First-principles data

crystal	system	functional	remark	shear stress τ [GPa]
umangite (Cu3Se2)	under +2.25% shear between [001] and [110]	DFT-PBEsol	doubtful	0.554